Task: estimate the r²SCAN on HSE06 geometries result for interstitial H next to interstitial O in hexagonal La2O3 in P-3m1 (charge 0, spin 1/2, about Cs symmetry, nucleus: La with 7 O at 2.32 to 2.68 Å, 2.32 Å from the atom with the most spin) (remark: this charge is never the stable one; the isotropic part lacks core polarization).
Answer: ¹³⁹La isotropic hyperfine coupling constant 176 MHz and b(¹³⁹La) (A∥ = a_iso + 2b) 21.0 MHz

Task: estimate the HSE06 hybrid DFT result for La on Hf's site in monoclinic HfO2 in P21/c (charge 0, spin 1/2, about C1 symmetry, nucleus: La with 7 O at 2.24 to 2.44 Å, part of the defect, 2.36 Å from the atom with the most spin) (remark: the isotropic part lacks core polarization).
Answer: ¹³⁹La isotropic hyperfine coupling constant 129 MHz and b(¹³⁹La) (A∥ = a_iso + 2b) 40.8 MHz

Task: estimate the r²SCAN on HSE06 geometries result for lanthanum incorporated on the hafnium sublattice in HfZrO4 in Pc (polar orthorhombic phase, Hf and Zr in alternate (001) planes, charge 0, spin 1/2, about C1 symmetry, nucleus: La with 8 O at 2.22 to 3.03 Å, part of the defect, 4.7 Å from the atom with the most spin) (remark: a lower, rearranged state exists; the defect's images may have set the spin's place; the isotropic part lacks core polarization).
Answer: ¹³⁹La isotropic hyperfine coupling constant 46.6 MHz and b(¹³⁹La) (A∥ = a_iso + 2b) 21.5 MHz